- Ag₈Cd₂GdNaS₈Se₈Sn₄ (#5): r2SCAN+rVV10 ρ_calc 5.37 g/cm^3, energy relative to the most stable decomposition products 65 meV per atom, E_coh per atom 3.43 eV per atom
- KBa2NbO4(O2) (C2/c): r2SCAN net magnetization 0.00 μB per atom
- LaTh intermetallic (#123), (101) face: r2SCAN (remark: on (101), next to La) kinetic barrier to dissociative adsorption of CH₄ gas with the r2SCAN meta-GGA 0.91 eV, energy of the CH₄ dissociation transition state with the r2SCAN functional 0.91 eV
- Tl₄Cu₅Sc₉S₁₈ (thallium copper scandium sulfide) (#157): r2SCAN+rVV10 bulk modulus K 42 GPa
- Ba₄H₆LiLu₃O₆ (#229): a fit to the RPA's screening (on r2SCAN's bands) screening parameter 1.31 Å⁻¹
- Ta₁₀NbPd intermetallic (#123): r2SCAN modulus of rigidity 67 GPa, E 182 GPa
- GeMoO₄ (#14): r2SCAN+U largest local moment 1.13 μB, magnetic polarization J 0.00 T, energy gain of the FM state over the most stable alternative spin configuration -5 meV per magnetic atom
- Cs8Li5Cu3Te8 (Pm): HSE06+D3 net magnetization 0.00 μB per atom
- K₁₂BiNb₃O₁₆ (potassium bismuth niobium oxide) (#160): r2SCAN net magnetization 0.00 μB per atom
- Ni8PdPt3Ir4O32 (P2), (001) surface: r2SCAN surface energy 1.54 J m-2
- BaIrIn₆ intermetallic (#123), neutral Ba monovacancy (V(Ba)), μ_Ba at the Ba-rich limit: r2SCAN E_f 3.02 eV
- LaMnSi (lanthanum manganese silicide) (#62), (101) face: RPBE (remark: on (101), next to La and Mn) Ea(N₂(g) dissociative adsorption, RPBE) 0.25 eV
- Mg₅RhPd₅Bi intermetallic (#47): r2SCAN ρ_calc 8.13 g/cm^3, E_coh per atom 3.65 eV per atom, density of states at the Fermi level 0.341 per eV per atom
- hcp hafnium (#194): r2SCAN modulus of rigidity 62 GPa, E 157 GPa [observed: shear modulus 56 GPa (hcp, polycrystal, 298 K), Young's modulus 141 GPa (97.0 wt% Hf, 2.8 wt% Zr)]
- AlSbSeZn (#160): HSE06+D3 calculated bandgap 1.02 eV
- FeCoSi₂ (iron cobalt silicide) (#225), (110) face: r2SCAN r2SCAN molecular adsorption energy of H₂ -0.13 eV
- Sr₃PdO₄ (strontium palladium oxide) (#47): HSE06 calculated minimum vertical gap between the valence and conduction bands 2.60 eV, calculated Eg (with SOC) 1.97 eV
- InLaLi₂Mg₁₂S₁₆ (#123): r2SCAN mean atomic volume 18.4 Å³/atom
- F₂K₂O₁₁Sr₃Ti₄ (001) surface (#139): r2SCAN+rVV10 ionisation energy 3.70 eV
- TcCu48Ge7 (Pmm2): r2SCAN modulus of rigidity 47 GPa, E 128 GPa
- Br₂CdI₂InNa (#62): r2SCAN modulus of rigidity 8 GPa, E 21 GPa
- Mg₃Zn₁₁O₁₄ (magnesium zinc oxide) (#143): r2SCAN+rVV10 net magnetization 0.00 μB per atom
- gallium nitride (GaN) (#194): HSE06 calculated bandgap 2.67 eV [observed: GaN (hexagonal, P63mc): band gap 3.4 eV]
- NaCa2YTe4 (P2/m): r2SCAN+rVV10 mean atomic volume 31.2 Å³/atom